DFT results

Ga4B2N3P3 (P3m1) (P = 1.5 GPa) was studied in rev-vdW-DF2, where its unit cell dimension a equals 3.074 angstrom, its lattice parameter c equals 19.24 angstrom, its mass per unit volume equals 4.593 g/cm3, its average nearest-neighbor distance equals 1.975 angstrom, its minimum first-shell distance around Ga equals 1.909 angstrom and its d_max from Ga to its first coordination shell equals 2.863 angstrom.